Cu2Pd3V, (101) slab, approximately 13 Å in thickness, {301}-oriented in the parent tetragonal frame, zinc in place of the outermost copper by GGA-PBEsol → nearest-neighbor distance averaged over all atoms 2.555 angstrom, thickness between the outermost atoms 12.25 angstrom, nearest-neighbour separation between a substitutional atom and the host film 2.515 angstrom
ZrPt3Al2 [P63/mmc], Si substituting for Al, 1 in 12 by GGA-PBEsol → density of states within about 0.4 eV of the Fermi energy 0.427 states/eV per atom
monoclinic AlAg2Mn2S6 [C2/m], (0 1 0) slab, film 10.1 angstroms in thickness by LDA → electron work function 5.46 eV
trigonal ordered Ba0.5Sr0.5PtGa [P-3m1], K substitutional on Ba (KBa), 1 of 4 replaced by r2SCAN+SOC → density of states within about 0.4 eV of the Fermi energy 0.592 states/eV per atom
beta1-AlCu3 [Fm-3m], Cr substitutional on Al (CrAl), 1 of 8 replaced by GGA-PBEsol → density of states within about 0.4 eV of the Fermi energy 0.291 states/eV per atom, degree of spin polarisation around EF -1.70 %, M_tot per cell 3.807 μB, largest on-site spin moment 3.160 μB
half-Heusler RhTiSb [F-43m], (1 1 0) slab, film 10.7 angstroms in thickness by r²SCAN → E_surf 1.68 J/m2
triclinic Al4GaCu7 [P-1] by HISS → calculated electronic band gap 0.00 eV
rhombohedral CdNiF6 [R-3] by r²SCAN → cell parameter a 4.944 angstrom, c-axis length 13.83 angstrom
tetragonal Cu4Pd5 [I4/mmm] by MEAM (force field) → lowest optical-branch frequency at the BZ center (negative for an imaginary mode) 61.32 cm-1
monoclinic Sb7PS12 [Pm] by r2SCAN+D3(BJ) → mh* (harmonic average over directions) 1.093 mₑ
NaAg2BiBr6 [R3], Ca substituting for Na, 1 in 4 by HSE → substitution energy -0.33 eV
tetragonal RhLaSiN [P4/nmm], neutral Si-on-Rh antisite (SiRh), supercell size: 32 atoms by r2SCAN+D3(BJ)-ATM → density of states within about 0.4 eV of the Fermi energy 0.332 states/eV per atom